DFT results

MnIr2Al3 in No. 123, Pb(Al) center (8-fold site), 1 in 12 by r2SCAN+rVV10 -> density of states within about 0.4 eV of the Fermi energy 0.298 states/eV per atom, spin polarization P close to the Fermi level -26.93 %, net spin magnetic moment per cell 11.27 μ_B, largest atomic spin magnetic moment 3.093 μ_B
Zn8Se4Te3S in No. 160 by SevenNet-0+D3(BJ) (machine-learned potential) -> Debye temperature derived from elastic moduli 198.8 K